Calculated properties

Formula	System	Theory	Remark	Result
pristine Ge(100) in the p(2×2) asymmetric-dimer structure	one impact of a neutral 50 eV Ar atom, incident along the normal, aimed at a point 0.1 Å from the middle of the widest gap between the top atoms, on a line that passes 1.88 Å from Ge 1.6 Å below the top and 0.26 Å from Ge 3.0 Å below the top, slab at 0 K, depth below the host's uppermost atom (above it counts as negative)	r2SCAN molecular dynamics	one trajectory, not a mean	projectile depth after 28.4 fs 1.75 Å; projectile depth after 58.1 fs 0.96 Å; projectile depth after 84.4 fs -0.03 Å; projectile depth after 122.5 fs -1.61 Å; projectile depth after 147.9 fs -2.68 Å
fluorinated monoclinic HfO2(-111), with 18.3 F per nm², after adding 6.1 HF per nm²	one impact of a neutral 50 eV Ar atom, projectile launched perpendicular to the surface, aimed to miss hydrogen 2.2 Å deep by 1.12 Å and oxygen 2.9 Å deep by 0.58 Å, 0 K substrate, depths taken from the highest host atom, negative above it	r2SCAN molecular dynamics	one trajectory, not a mean	projectile depth after 269.9 fs -0.36 Å
TiN(111), with a full layer of NH in the places of the next N	one impact of a neutral 25 eV Ar atom, incident along the normal, on a line that passes 1.44 Å from H 1.0 Å above the top and 1.54 Å from H 1.0 Å above the top, slab temperature 0 K, depth below the host's uppermost atom (above it counts as negative)	r2SCAN molecular dynamics	one trajectory, not a mean	projectile depth after 65.3 fs -0.42 Å; projectile depth after 107.3 fs -1.66 Å; projectile depth after 123.8 fs -2.30 Å; projectile depth after 138.8 fs -2.91 Å; projectile depth after 168.3 fs -4.15 Å
bare Si0.5Ge0.5(100), with buckled dimers (p(2×2))	one impact of a neutral 5 eV H atom, incident along the normal, aimed at a point 0.1 Å from the highest Si atom, on a line that passes 0.10 Å from Si 0.9 Å below the top and 1.97 Å from Ge 3.1 Å below the top, slab at 0 K, depths below the host's highest atom, negative above it	r2SCAN molecular dynamics	one trajectory, not a mean	projectile depth after 11 fs -1.06 Å; projectile depth after 13 fs -1.65 Å
rearranged form of amorphous Si3N4 with F and NH	one impact of a neutral 50 eV Ar atom, incident along the normal, on a line that passes 0.33 Å from H 1.0 Å below the top and 0.78 Å from N 1.8 Å below the top, slab at 0 K, at the moment of the greatest force on the projectile	r2SCAN molecular dynamics	the slab is thin for this impact; one trajectory, not a mean; a learned potential made the glass	depth of the projectile relative to the highest host atom (positive below, negative above) 0.43 Å
bare Mo(110)	one impact of a neutral 75 eV Ar atom, incident along the normal, aimed at a point 0.1 Å from the middle of the widest gap between the top atoms, on a line that passes 1.56 Å from Mo at the top and 1.72 Å from Mo at the top, slab at 0 K, depths below the host's highest atom, negative above it	r2SCAN molecular dynamics	one trajectory, not a mean	projectile depth after 22.1 fs -0.04 Å; projectile depth after 26.4 fs 0.61 Å; projectile depth after 30.4 fs 1.05 Å; projectile depth after 68.8 fs 0.84 Å; projectile depth after 163.4 fs -0.83 Å; projectile depth after 225.9 fs -2.69 Å
bare W(110)	one impact of a neutral 25 eV Kr atom, incident along the normal, on a line that passes 0.87 Å from W at the top and 0.84 Å from W 2.1 Å below the top, slab at 0 K, depths below the host's highest atom, negative above it	r2SCAN molecular dynamics	one trajectory, not a mean	projectile depth after 1.3 fs -4.30 Å; projectile depth after 9.8 fs -3.65 Å; projectile depth after 18.4 fs -3.00 Å; projectile depth after 27 fs -2.35 Å; projectile depth after 36.2 fs -1.71 Å; projectile depth after 42.9 fs -1.36 Å